## In3AlSbTe3 (Immm)
WC results
remark: doubtful: it includes the strain energy of another functional's geometry
energy of mixing ΔE_mix (reference states: In4SbTe3 and Al4SbTe3, both in space group I4/mmm): 13.92 meV per atom